Calculated properties

| compound | symmetry | system | method | result |
|---|---|---|---|---|
| CaP7 | P21/c | (10-1) surface, ending in Ca over 2 P | r2SCAN | outward relaxation of surface Ca atoms relative to the slab center -0.51 Å |
| NbRuP (niobium ruthenium phosphide) | Pnma | (100) slab, terminated by Nb over Ru | r2SCAN | outward relaxation of surface Nb atoms relative to the slab center -0.35 Å |
| NiPtIrO6 (nickel platinum iridium oxide) | P-31c | (10-12) slab, terminated by half a plane of O over 2 O, half a plane of O and PtIr | r2SCAN | outward relaxation of surface O atoms relative to the slab center 0.07 Å |
| SiO2 | Fd-3m | (100) surface, ending in half a plane of O over Si | r2SCAN | outward relaxation of surface O atoms relative to the slab center -2.54 Å |